Computed values

HSE run on Cr3Si-type Ti3Pt, nickel on the platinum site, 1 in 8 finished: electronic density of states near the Fermi level (within about 0.4 eV) = 0.861 states/eV per atom
HSE run on Ba5GaSi2 (Fmmm), K substituting for Ba (13-fold site), 1 in 20 finished: electronic density of states near the Fermi level (within about 0.4 eV) = 0.725 states/eV per atom